{"formula": "H-covered Ge(001)-2×1", "case": "neutral As atom on Ge's site, 1.28 nm² cell", "xc": "rev-vdW-DF2//r²SCAN+rVV10", "remark": "r2SCAN+rVV10 missed its lab check", "segregation energy from the ninth atomic layer to the top atomic layer (negative if favourable) [eV]": 0.06, "segregation energy from the ninth atomic layer to the second atomic layer (negative if favourable) [eV]": -0.15, "segregation energy from the ninth atomic layer to the third atomic layer (between the dimer rows) (negative if favourable) [eV]": 0.02, "segregation energy from the ninth atomic layer to the third atomic layer (under a dimer row) (negative if favourable) [eV]": -0.16, "segregation energy from the ninth atomic layer to the fourth atomic layer (between the dimer rows) (negative if favourable) [eV]": -0.02, "segregation energy from the ninth atomic layer to the fourth atomic layer (under a dimer row) (negative if favourable) [eV]": -0.08}
{"formula": "clean Ge(001)-2×1, strained by −3.0% in its plane", "case": "neutral C atom on Ge's site, 1.20 nm² cell", "xc": "r²SCAN+rVV10", "remark": "this method missed its lab check", "segregation energy from the ninth atomic layer to the top atomic layer (negative if favourable) [eV]": -0.22, "segregation energy from the ninth atomic layer to the third atomic layer (between the dimer rows) (negative if favourable) [eV]": 0.23, "segregation energy from the ninth atomic layer to the third atomic layer (under a dimer row) (negative if favourable) [eV]": -0.63, "segregation energy from the ninth atomic layer to the fourth atomic layer (between the dimer rows) (negative if favourable) [eV]": 0.23, "segregation energy from the ninth atomic layer to the fourth atomic layer (under a dimer row) (negative if favourable) [eV]": -0.50, "segregation energy from the ninth atomic layer to the sixth atomic layer (negative if favourable) [eV]": -0.08}
{"formula": "H-covered Si(001)-2×1, strained by +1.5% in its plane", "case": "neutral Sn atom on Si's site, 2.44 nm² cell", "xc": "RPBE//r²SCAN+rVV10", "remark": "r2SCAN+rVV10 missed its lab check", "segregation energy from the ninth atomic layer to the top atomic layer (negative if favourable) [eV]": -0.09, "segregation energy from the ninth atomic layer to the second atomic layer (negative if favourable) [eV]": -0.17, "segregation energy from the ninth atomic layer to the third atomic layer (between the dimer rows) (negative if favourable) [eV]": -0.28, "segregation energy from the ninth atomic layer to the third atomic layer (under a dimer row) (negative if favourable) [eV]": 0.11, "segregation energy from the ninth atomic layer to the fourth atomic layer (between the dimer rows) (negative if favourable) [eV]": -0.20, "segregation energy from the ninth atomic layer to the fourth atomic layer (under a dimer row) (negative if favourable) [eV]": 0.17}
{"formula": "clean Si(001)-2×1", "case": "neutral In atom on Si's site, 2.36 nm² cell", "xc": "r²SCAN+rVV10", "remark": "this method missed its lab check; may include the trapping of the dopant's carrier", "segregation energy from the ninth atomic layer to the top atomic layer (negative if favourable) [eV]": -1.74, "segregation energy from the ninth atomic layer to the second atomic layer (negative if favourable) [eV]": -1.02, "segregation energy from the ninth atomic layer to the third atomic layer (between the dimer rows) (negative if favourable) [eV]": -0.62, "segregation energy from the ninth atomic layer to the third atomic layer (under a dimer row) (negative if favourable) [eV]": -1.04, "segregation energy from the ninth atomic layer to the fourth atomic layer (between the dimer rows) (negative if favourable) [eV]": -0.44, "segregation energy from the ninth atomic layer to the sixth atomic layer (negative if favourable) [eV]": -0.11}
{"formula": "bare silicon (001) wafer surface, 2×1 reconstructed", "case": "neutral Ge atom on Si's site, 2.36 nm² surface cell", "xc": "HSE06-D3(BJ)//r²SCAN+rVV10", "remark": "r2SCAN+rVV10 missed its lab check", "segregation energy from the ninth atomic layer to the top atomic layer (negative if favourable) [eV]": -0.33, "segregation energy from the ninth atomic layer to the second atomic layer (negative if favourable) [eV]": -0.02, "segregation energy from the ninth atomic layer to the third atomic layer (between the dimer rows) (negative if favourable) [eV]": -0.04, "segregation energy from the ninth atomic layer to the third atomic layer (under a dimer row) (negative if favourable) [eV]": 0.05, "segregation energy from the ninth atomic layer to the fourth atomic layer (between the dimer rows) (negative if favourable) [eV]": -0.04, "segregation energy from the ninth atomic layer to the fourth atomic layer (under a dimer row) (negative if favourable) [eV]": 0.03}
{"formula": "H-covered Si(001)-2×1", "case": "neutral C atom on Si's site, 2.36 nm² surface cell", "xc": "ωB97M-V//r²SCAN+rVV10", "remark": "r2SCAN+rVV10 missed its lab check", "segregation energy from the ninth atomic layer to the top atomic layer (negative if favourable) [eV]": -0.87, "segregation energy from the ninth atomic layer to the second atomic layer (negative if favourable) [eV]": -0.48, "segregation energy from the ninth atomic layer to the third atomic layer (between the dimer rows) (negative if favourable) [eV]": 0.47, "segregation energy from the ninth atomic layer to the third atomic layer (under a dimer row) (negative if favourable) [eV]": -0.62, "segregation energy from the ninth atomic layer to the fourth atomic layer (between the dimer rows) (negative if favourable) [eV]": 0.30, "segregation energy from the ninth atomic layer to the fourth atomic layer (under a dimer row) (negative if favourable) [eV]": -0.47}
{"formula": "clean strained Si(001)-(2×1), ε∥ = −1.5%", "case": "neutral Ga atom on Si's site, 2.29 nm² surface cell", "xc": "HSE06-D3(BJ)//r²SCAN+rVV10", "remark": "r2SCAN+rVV10 missed its lab check; its electronic state is in doubt; may include the trapping of the dopant's carrier", "segregation energy from the ninth atomic layer to the top atomic layer (negative if favourable) [eV]": -1.36, "segregation energy from the ninth atomic layer to the second atomic layer (negative if favourable) [eV]": -0.69, "segregation energy from the ninth atomic layer to the third atomic layer (between the dimer rows) (negative if favourable) [eV]": -0.52, "segregation energy from the ninth atomic layer to the third atomic layer (under a dimer row) (negative if favourable) [eV]": -0.70, "segregation energy from the ninth atomic layer to the sixth atomic layer (negative if favourable) [eV]": -0.04}